Simulation summary

Q: What does HSE06 give for Sn_Ga + H near the interface of amorphous Al2O3 on amorphous InGaZnO4 (a-InGaZnO4 side of interface 1, d = 0.6 Å) (remark: one site in one model; not checked against measurements)?
A: The binding energy of H relative to a free H atom (positive if bound), Fermi level at the VBM of amorphous InGaZnO4 is 5.56 eV, the Eb(H) at EF = midgap of a-InGaZnO4 (vs. free H atom, Eb > 0 means bound) is 4.25 eV and the binding energy Eb referenced to an isolated H atom, positive for a bound state, for the Fermi level at the conduction band minimum of amorphous InGaZnO4 is 2.93 eV.